Li6Fe5CoAs6 (C222); r²SCAN; largest atomic magnetic moment 2.88 μB; saturation magnetization 0.00 T; modulus of the electron spin polarization P(EF) 0.00 %
Ni3MoO6 (P21/c); r²SCAN+U; largest atomic magnetic moment 1.66 μB; saturation magnetization 0.00 T; energy by which FM order is favored over the best competing order -32 meV per magnetic atom
Ra2LaMoO6 (C2/m); HSE06; largest atomic magnetic moment 0.49 μB; saturation magnetization 0.00 T; energy by which FM order is favored over the best competing order -8 meV per magnetic atom
Cr2NiIn (C2/m); r²SCAN; largest atomic magnetic moment 2.94 μB; saturation magnetization 0.02 T; modulus of the electron spin polarization P(EF) 15 %
Sr3LaZrNb3O12 (C2/c); r²SCAN; largest atomic magnetic moment 0.57 μB; saturation magnetization 0.01 T; modulus of the electron spin polarization P(EF) 9 %
MnFe2GaN4 (I-4); r²SCAN; largest atomic magnetic moment 3.23 μB; saturation magnetization 0.52 T; modulus of the electron spin polarization P(EF) 100 %; energy by which FM order is favored over the best competing order -415.9 meV per magnetic atom
Zr3Fe2CoO (Fd-3m); r²SCAN; largest atomic magnetic moment 2.79 μB; saturation magnetization 0.64 T; modulus of the electron spin polarization P(EF) 22 %; energy by which FM order is favored over the best competing order 150 meV per magnetic atom
HfNb3Fe8 (P3m1); r²SCAN; largest atomic magnetic moment 2.65 μB; saturation magnetization 1.17 T; modulus of the electron spin polarization P(EF) 39 %; energy by which FM order is favored over the best competing order 13 meV per magnetic atom
Mg5CrAs4 (P2_1/c); r²SCAN+rVV10; largest atomic magnetic moment 3.66 μB; saturation magnetization 0.23 T; energy by which FM order is favored over the best competing order 2 meV per magnetic atom
Ni2HfO4 (Cmcm); r²SCAN+U; largest atomic magnetic moment 1.66 μB; saturation magnetization 0.00 T; energy by which FM order is favored over the best competing order -66 meV per magnetic atom
CsTlFe2O4 (P1); r²SCAN+rVV10; largest atomic magnetic moment 3.49 μB; saturation magnetization 0.00 T; energy by which FM order is favored over the best competing order -433 meV per magnetic atom
CrCoNiCuH4 (I-4m2); r²SCAN; largest atomic magnetic moment 2.42 μB; saturation magnetization 0.96 T; modulus of the electron spin polarization P(EF) 28 %; energy by which FM order is favored over the best competing order 88 meV per magnetic atom
NaSrGd2Y3O5Cl6 (Cm); HSE06; largest atomic magnetic moment 6.89 μB; saturation magnetization 0.00 T; energy by which FM order is favored over the best competing order -33 meV per magnetic atom
NiScSe (P-1); r²SCAN+rVV10 (remark: the magnetic order is undecided); largest atomic magnetic moment 0.51 μB; saturation magnetization 0.05 T; modulus of the electron spin polarization P(EF) 32 %; energy by which FM order is favored over the best competing order 0.0 meV per magnetic atom
Mg3VCoNi (F-43m); r²SCAN; largest atomic magnetic moment 1.25 μB; saturation magnetization 0.01 T; modulus of the electron spin polarization P(EF) 10 %
Mn2Co4Ga (P4mm); r²SCAN; largest atomic magnetic moment 3.42 μB; saturation magnetization 1.70 T; modulus of the electron spin polarization P(EF) 9 %; energy by which FM order is favored over the best competing order 10 meV per magnetic atom
CoMnN (P4/mmm); r²SCAN; largest atomic magnetic moment 3.12 μB; saturation magnetization 0.66 T; modulus of the electron spin polarization P(EF) 12 %; energy by which FM order is favored over the best competing order -5 meV per magnetic atom
GeRuO3 (P-3m1); r²SCAN (remark: the magnetic order is undecided); largest atomic magnetic moment 0.52 μB; saturation magnetization 0.13 T; modulus of the electron spin polarization P(EF) 26 %; energy by which FM order is favored over the best competing order 0.0 meV per magnetic atom
V2SiO6 (P2_1); r²SCAN+U (remark: the magnetic order is undecided); largest atomic magnetic moment 0.90 μB; saturation magnetization 0.24 T; energy by which FM order is favored over the best competing order 0.0 meV per magnetic atom
Mn3RuGaSb5 (R3m); r²SCAN+rVV10 (remark: the magnetic order is undecided); largest atomic magnetic moment 4.16 μB; saturation magnetization 0.00 T; modulus of the electron spin polarization P(EF) 0.00 %; energy by which FM order is favored over the best competing order -19 meV per magnetic atom
Ca3Co5Al2Si5 (Pmm2); r²SCAN; largest atomic magnetic moment 0.60 μB; saturation magnetization 0.00 T; modulus of the electron spin polarization P(EF) 0.00 %; energy by which FM order is favored over the best competing order -7 meV per magnetic atom
CaIrO4 (P2/c); HSE06; largest atomic magnetic moment 0.99 μB; saturation magnetization 0.00 T; energy by which FM order is favored over the best competing order -125 meV per magnetic atom
KNiO2 (P2_1/c); r²SCAN+U (remark: the magnetic order is undecided); largest atomic magnetic moment 1.05 μB; saturation magnetization 0.00 T; energy by which FM order is favored over the best competing order -0.4 meV per magnetic atom
Cu4VO4 (C2/m); r²SCAN+U; largest atomic magnetic moment 1.39 μB; saturation magnetization 0.00 T
FeTiAsSe2 (P21/m); r²SCAN+rVV10; largest atomic magnetic moment 2.71 μB; saturation magnetization 0.00 T; modulus of the electron spin polarization P(EF) 0.00 %; energy by which FM order is favored over the best competing order -166 meV per magnetic atom
MgCoC (P3); r²SCAN (remark: the magnetic order is undecided); largest atomic magnetic moment 1.94 μB; saturation magnetization 0.46 T; modulus of the electron spin polarization P(EF) 50 %; energy by which FM order is favored over the best competing order 0.0 meV per magnetic atom
Co12Pt4N3 (I4/mmm); r²SCAN; largest atomic magnetic moment 2.05 μB; saturation magnetization 1.26 T; modulus of the electron spin polarization P(EF) 79 %; energy by which FM order is favored over the best competing order 38 meV per magnetic atom
Mg3Mo (Cmcm); r²SCAN; largest atomic magnetic moment 1.98 μB; saturation magnetization 0.00 T; modulus of the electron spin polarization P(EF) 0.00 %; energy by which FM order is favored over the best competing order -45 meV per magnetic atom
ZrNbMoMn3 (P6_3mc); r²SCAN; largest atomic magnetic moment 2.91 μB; saturation magnetization 0.00 T; modulus of the electron spin polarization P(EF) 0.00 %; energy by which FM order is favored over the best competing order -77 meV per magnetic atom
Ca2TiF6 (P-3m1); r²SCAN+U (remark: the magnetic order is undecided); largest atomic magnetic moment 1.46 μB; saturation magnetization 0.00 T; energy by which FM order is favored over the best competing order -3 meV per magnetic atom
BaCa2LaMnFeNb2O12 (Cc); r²SCAN; largest atomic magnetic moment 3.96 μB; saturation magnetization 0.00 T; energy by which FM order is favored over the best competing order -159.1 meV per magnetic atom
Ta2NiO4Se2 (C2/c); r²SCAN+rVV10 (remark: the magnetic order is undecided); largest atomic magnetic moment 1.30 μB; saturation magnetization 0.00 T